- monoclinic HfO2 (P2_1/c), substitutional ruthenium on the hafnium site, net spin 2 μB at charge +2 and 3 μB at charge +1: hybrid DFT (HSE06) mass-weighted displacement ΔQ between the charge states (+2/+1) 4.12 amu^½ Å, largest displacement of an atom between the charge states (+2/+1) 0.42 Å
- 4H-SiC, interstitial nickel atom, net spin 1 μB at charge +1 and 0 μB at charge 0: HISS mass-weighted displacement ΔQ between the charge states (+1/0) 1.26 amu^½ Å, largest displacement of an atom between the charge states (+1/0) 0.12 Å